When the O–Si(IV)–O migration pathway of silicon at the interface between (110)-oriented silicon and SiO2 (model D, around site 18, 130° and 127° Si–O–Si angles) is calculated with PET-MAD (a learned potential), the E_form vs. the atom in crystalline Si is 3.98 eV and the final-state energy relative to the initial state of the hop is 0.0869 eV.
We ran r²SCAN (CP2K, on a learned potential's structure) on P hopping along Si¹⁺-Si³⁺-O at a thick Si(001)/SiO2 interface, model C (entry 16: Si-Si 2.36 Å, Si-O-Si 139°) and found that its E_form vs. the atom in crystalline Si is 1.94 eV and its final-state energy relative to the initial state of the hop is 1.81 eV.
We ran PET-MAD (a learned potential) on Ge migration along Si²⁺-O-Si³⁺ at the Si(110)/SiO2 interface (model D, across site 12, Si-O-Si angle 134°) and found that its E_form vs. the atom in crystalline Si is 3.56 eV and its final-state energy relative to the initial state of the hop is 0.323 eV.